When NbTiN2 (P4/mmm) is calculated with GGA-PBEsol, the N(E) within ~0.2 eV of EF is 0.455 states/eV per atom and the mean Fermi velocity ⟨vF⟩ is 8.023 10⁵ m/s.

When TaP (Fm-3m) is calculated with PET-OMat-S (machine-learned potential), the enthalpy of formation is -0.4 eV atom⁻¹.

When MoGa2SbO8 (Cmmm) is calculated with SCAN (remark: not the ground state), the magnetic moment is 0.1 μ_B/atom.

We ran GGA-PBEsol on Al3PtTiTa (P-6m2) and found that its N(E) within ~0.4 eV of EF is 0.718 states/eV per atom and its energy relative to the ordered P63mc structure is -3.564 meV/atom.

We ran PET-OMAD-S (machine-learned potential) on Au2PbBaAs2 (P-3m1) ((11-20) in-plane biaxial strain of +1.6%) and found that its cell volume per atom is 25 A^3/atom.

We ran MGGAC on In3AgAu3Sb2 (I-4m2) ((110) in-plane biaxial strain of -2%) and found that its N(E) within ~0.2 eV of EF is 0.269 states/eV per atom.

We ran HSE on ReMoTiS6 (P3m1) (remark: doubtful) and found that its spin polarization near EF is 15.38 %.

When CsRb3P2Br10 (Pmm2) (at 0.5 GPa) is calculated with HSE, the calculated minimum direct band gap is 3.371 eV and the directionally averaged hole effective mass (harmonic mean) is 1.706 m0.

We ran HSE on Co4Nb3Ge2Si2 (Immm) and found that its calculated VBM–CBM gap is 0.0 eV.

We ran GW (G₀W₀@HSE06) on Ge3SbO4F3 (P1) and found that its calculated VBM–CBM gap is 4.7 eV.

When Hf4MoSi3 (I4/mcm) (+0.8% biaxial strain in the (110) plane) is calculated with GGA-PBEsol, the cell volume per atom is 17 A^3/atom.

When RaSrSTe (R3m) is calculated with HSE, the calculated VBM–CBM gap is 2.5 eV.

We ran HISS on Ni2PtAl5 (I4/mmm) and found that its calculated VBM–CBM gap is 0.0 eV.

When LuLiCl4 (I4_1/a) ((100) in-plane biaxial strain of +2.4%) is calculated with GGA-PBEsol, the cell volume per atom is 22 A^3/atom.

We ran PET-OMat-S (machine-learned potential) on MgNi7 (Fm-3m) ((001) in-plane biaxial strain of +1%) and found that its strain energy is 1.303 meV/atom and its mean in-plane stress σ∥ (positive = tensile) is 1.793 GPa.

When HgMn2GeO6 (R3) is calculated with GGA-PBEsol (remark: doubtful: the gap is so narrow that the bands may be inverted), the directionally averaged hole effective mass (harmonic mean) is 1.937 m0.